Calculated properties

metallic lithium (space group Im-3m, no. 229), relaxed from bcc by r2SCAN => electronic DOS in a window of about ±0.4 eV centered on the Fermi energy 0.450 states/eV per atom
ScPbS2 (space group P4/mmm, no. 123) by vdW-DF-cx => electronic DOS in a window of about ±0.4 eV centered on the Fermi energy 0.525 states/eV per atom
Sc4Cu3Au (space group Im-3m, no. 229) by PBEsol => electronic DOS in a window of about ±0.4 eV centered on the Fermi energy 0.816 states/eV per atom, highest phonon frequency at q = 0 for the cell used in the calculation 247.3 1/cm
ruthenium aluminide (space group R-3m, no. 166) by WC => electronic DOS in a window of about ±0.4 eV centered on the Fermi energy 0.723 states/eV per atom
NiPt3Al4 (space group Im-3m, no. 229) by LDA => electronic DOS in a window of about ±0.4 eV centered on the Fermi energy 0.362 states/eV per atom, mixing enthalpy with respect to Pm-3m NiAl and Pm-3m PtAl 16.07 meV per atom
ordered PtTe0.5S0.5 (space group Fmmm, no. 69) by LDA (remark: doubtful: it relaxed to a cell whose proportions differ from the given one's by over 8%) => electronic DOS in a window of about ±0.4 eV centered on the Fermi energy 0.419 states/eV per atom, mixing enthalpy with respect to P42/mmc PtS and P42/mmc PtTe 114.7 meV per atom
In3W (space group Fm-3m, no. 225) by r2SCAN => electronic DOS in a window of about ±0.4 eV centered on the Fermi energy 0.990 states/eV per atom
ScAu (space group R-3m) by PBEsol => electronic DOS in a window of about ±0.4 eV centered on the Fermi energy 0.837 states/eV per atom, G_Hill 41.97 GPa, Hill-averaged Young's modulus 112.5 GPa, c11 182.3 GPa, c12 89.67 GPa, c13 79.68 GPa
fcc gold by r2SCAN => electronic DOS in a window of about ±0.4 eV centered on the Fermi energy 0.290 states/eV per atom
B2 YZn (space group Pm-3m, no. 221) by r2SCAN (remark: doubtful: the average over energy may be far from the value at the Fermi level itself, and can even change the other way) => electronic DOS in a window of about ±0.4 eV centered on the Fermi energy 0.785 states/eV per atom
potassium metal (space group Im-3m, no. 229) by PBEsol => electronic DOS in a window of about ±0.4 eV centered on the Fermi energy 0.758 states/eV per atom, G_Hill 1.31 GPa, Hill-averaged Young's modulus 3.52 GPa, c11 4.22 GPa, c12 3.52 GPa, c44 2.88 GPa; vs experiment: shear modulus 1.3 GPa (bcc), Young's modulus 3.4 GPa, C11 3.7 GPa (300 K), C12 3.15 GPa (single crystal, 298 K), C44 1.9 GPa (cubic, single crystal, 298 K, adiabatic)
MoAu (space group Pm-3m, no. 221) by LDA => electronic DOS in a window of about ±0.4 eV centered on the Fermi energy 1.361 states/eV per atom, ΔE_mix vs. Im-3m Mo and Im-3m Au 540.4 meV per atom